DFT results

hexagonal Mg2Ir12As7 (P-6)
functional: the learned potential PET-MAD, at its own relaxed structure and not DFT's
equilibrium volume predicted by a machine-learned interatomic potential: 15.79 Å³/atom
ML-potential energy of formation for structures optimised with the same potential: -0.114 eV per atom
ΔE_MLIP vs. competing phases (all phases MLIP-relaxed): 259 meV/atom

orthorhombic BaBeO2 (Cmce)
functional: r2SCAN+rVV10
net magnetic moment μ: 0.00 Bohr magnetons per atom

tetragonal Ta4W3As2 (I4/mmm)
functional: r²SCAN
elastic shear modulus: 99 GPa
elastic modulus: 237 GPa

orthorhombic CaZnS2 (Pna21)
functional: HSE06
calculated bandgap: 3.91 eV

Lu3Ga5O12 garnet(1 1 0) slab
functional: r²SCAN
specific surface energy: 2.03 J m⁻²

orthorhombic ZrPt2Cu(1 0 0) slab (Pmmn)
functional: r²SCAN
E_vac − E_F: 4.40 eV

tetragonal Ge (P42/ncm)
functional: r2SCAN+rVV10
ΔH_f: 0.05 eV per atom

monoclinic Li2Ca2MgSiN4 (C2/m)
functional: r²SCAN
calculated bandgap: 2.12 eV

NdBe2BN3H (Ama2)
functional: r²SCAN
remark: 4f moments left out
net magnetic moment μ: 0.00 Bohr magnetons per atom

tetragonal RbKBa5Nb8O26 (P4/mmm)
functional: r²SCAN
elastic shear modulus: 25 GPa
elastic modulus: 66 GPa

LuOF (P4/nmm)
functional: HSE06
calculated smallest valence-to-conduction band separation at the same k-point: 6.46 eV
calculated electronic band gap E_g with SOC included: 6.25 eV

monoclinic Li2MgSiTe2Se2 (Pc)
functional: HSE06
calculated bandgap: 3.00 eV

tetragonal La2Lu10Mg9Ga4Ge5Ta2O48 (I-4)
functional: HSEsol
calculated smallest valence-to-conduction band separation at the same k-point: 5.19 eV
crystal density: 7.19 g/cm3
energy above the lowest-energy combination of other phases: 59 meV/atom

monoclinic CaLaCoNiAl4 (P21/m)
functional: r²SCAN
compression modulus: 65 GPa

rhombohedral KIn3Cl4(11-23) slab (R3m)
functional: r2SCAN+rVV10
specific surface energy: 0.26 J m⁻²

Ag2CuNbTe4 (P-42m)
functional: r2SCAN+rVV10
crystal density: 6.19 g/cm3
energy above the lowest-energy combination of other phases: -1 meV/atom
cohesive energy E_c: 3.69 eV per atom

orthorhombic Zr15Ni16Sn14Sb2 (Fmm2)
functional: r²SCAN
mean E_vac for a set of vacancies: 2.49 eV

tetragonal Pt6InAl(1 1 2) slab (P4/mmm)
functional: RPBE
E_ads(H) from RPBE: -0.48 eV

rhombohedral Na9Ag3BiNb3O16 (R3m), neutral vacancy on the oxygen sublattice (V_O)
functional: r²SCAN
ΔM_tot per vacancy: 0.00 μB

orthorhombic Mg2CdSeS2 (Cmc21)
functional: a fit to the RPA's screening (on r2SCAN's bands)
range-separation parameter μ: 1.20 Å⁻¹

BeTe (F-43m), interstitial H
functional: the study of a defect in DD-RSH-CAM (with r2SCAN's lattice and size correction)
donor level below the CBM (DD-RSH-CAM): 1.90 eV
defect acceptor level above the VBM (DD-RSH-CAM): 1.04 eV
DD-RSH-CAM energy separation between the deepest defect level and the nearer of the VBM and CBM: 1.04 eV
formation energy of interstitial H⁺ with the Fermi level at the valence band maximum (DD-RSH-CAM, H2 gas reference): 1.38 eV

tetragonal Co2NbAl (I4/mmm)
functional: r²SCAN
elastic shear modulus: 106 GPa
elastic modulus: 269 GPa

cubic Sr2Sb2O7 (Fd-3m)
functional: HSEsol
cell volume per atom: 13.1 Å³/atom

orthorhombic Sr3SiC2O4 (Pnma)
functional: r²SCAN
cell volume per atom: 18.0 Å³/atom